First-principles data

With r2SCAN molecular dynamics, we obtain for a primary knock-on molybdenum atom in MoS2 (2H, bonded to 6 S, 150 atoms at 0 K, r2SCAN+rVV10 lattice, kick [-1 0.52 0.48 0.11], 36° off bond, 0.9 Å impact parameter with the Mo atom 3.0 Å ahead, one run after a 32.6 eV kick) a residual Mo vacancy count of 1, a residual S vacancy count of 0.00, a residual misplaced atom count (interstitial, shifted or anti-site) of 1, a number of replacement atoms (excluding antisites) of 0.00 and a final displacement of the primary knock-on atom of 3.1 Å.